Simulation summary

3C-SiC (space group F-43m) doped with 1.5×10²¹ cm⁻³ Mn occupying 3.12% of the C sites, periodic array of neutral dopants, at the undoped r2SCAN lattice, site symmetry m | DFT-r2SCAN (remark: not checked against measurements; another form is close in energy, and other methods may prefer it) | mean nearest-neighbor distance of Mn: 2.268 Å | shortest nearest-neighbor distance of Mn: 2.094 Å | longest nearest-neighbor distance of Mn: 2.776 Å | displacement of Mn from the lattice site: 1.15 Å | magnetic moment per dopant: 1 μB | mean nearest-neighbor distance of the replaced atom in the undoped host: 1.887 Å